DFT results

| Formula | Space group | Theory | Remark | Mixing enthalpy with respect to Immm Ca2MgRh2 and Immm Ca2MgCo2 [meV/atom] |
|---|---|---|---|---|
| Ca2MgCoRh | No. 15 | optB88-vdW | doubtful: it includes the strain energy of another functional's geometry | 0.264 |